First-principles data

Crystal	Space group	Method	Remark	Result
Cd3SbCl3	Pm, monoclinic	PBEsol	-	hole conductivity effective mass (directional harmonic mean) 0.205 mₑ; Hill-averaged shear modulus G_H 5.48 GPa; Young's modulus (Voigt–Reuss–Hill average) 14.28 GPa; maximum phonon frequency at Γ (simulation cell) 241.4 cm⁻¹; Voigt-Reuss-Hill Poisson ratio ν_VRH 0.302; longitudinal sound velocity v_l (polycrystalline) 2.198 km/s
InBi2AsTa4O16	P1, triclinic	N12	doubtful	hole conductivity effective mass (directional harmonic mean) 3.801 mₑ
ordered Cs1.5Na1.5H2F	Amm2, orthorhombic	PBEsol	-	hole conductivity effective mass (directional harmonic mean) 1.193 mₑ; maximum phonon frequency at Γ (simulation cell) 813.8 cm⁻¹
NaAgIn2S2Te2	C2, monoclinic	PBEsol	-	hole conductivity effective mass (directional harmonic mean) 0.243 mₑ